Computed values

Au2 Mg1 Se4 Si1 in I-42m / DFT-r2SCAN / volume per atom: 24.7 Å³ per atom